With MACE-MPA-0 (machine-learned potential), we obtain for Sr2CuPBi (No. 11) a bulk modulus of 27 GPa. With PBEsol, we obtain for NbZrInC (P-3m1) a bulk modulus of 150 GPa. Calculations on NaAgSe (No. 67) with SevenNet-0 (machine-learned potential) (remark: doubtful: it relaxed to a cell whose proportions differ from the given one's by over 8%) yield a bulk modulus of 21 GPa. Calculations on Co2CuAl4 (C2/m) with PBEsol yield a bulk modulus of 118 GPa. Calculations on ZrCo7 (No. 187) with MACE-MPA-0 (machine-learned potential) yield a bulk modulus of 185 GPa. Calculations on AlS2 (P-1) with r²SCAN+D3(BJ) yield a bulk modulus of 24 GPa. With MACE-MPA-0 (machine-learned potential), we obtain for Sr4ZnCdSi4O2S12 (No. 81) a bulk modulus of 41 GPa. Calculations on NiAu5 (No. 12) with PET-OMat-S (machine-learned potential) yield a bulk modulus of 142 GPa. With PET-OMat-S (machine-learned potential), we obtain for VIr4Pd3 (No. 139) a bulk modulus of 250 GPa. With PET-MAD-S 1.6 (machine-learned potential), we obtain for Mg4Ga2N (I41/amd) a bulk modulus of 69 GPa. With r2SCAN, we obtain for CrIr (No. 123) (on the lattice of VIr) a bulk modulus of 207 GPa. Calculations on ZrPdPb (No. 216) (on the lattice of TiPdPb) with MACE-MPA-0 (machine-learned potential) yield a bulk modulus of 152 GPa. Calculations on Bi2Se2Te (No. 160) with r²SCAN+D3(BJ) yield a bulk modulus of 33 GPa. With HSE12, we obtain for Nb2Co3Cu (R-3m) a bulk modulus of 214 GPa. Calculations on magnesium metasilicate post-perovskite with PBEsol yield a bulk modulus of 213 GPa. In experiments on it, the bulk modulus is 205.4 GPa (post-perovskite, zero-pressure value from equation-of-state fit to high-pressure data, laser-heated diamond anvil cell). Calculations on PtCo3 (No. 44) with PBEsol yield a bulk modulus of 247 GPa.